First-principles data

Task: estimate the r2SCAN result for tetragonal (P42/nmc) HfO2 with Ba on 3.12% of the cation sites and Mo on 3.12% of the cation sites (stress-free, one quasi-random Hf30BaMoO64 cell) (remark: the same calculation in r2SCAN+rVV10 missed its lab check; the tetragonal cell is distorted, and is tetragonal only on average; linear only in small fields; functionals disagree widely).
Answer: average low-frequency dielectric constant at constant strain 54.3, smallest principal value of εr^S (static) 19.8, intermediate principal static dielectric constant (strain-clamped) 66.0 and largest principal static dielectric constant at fixed strain 77.2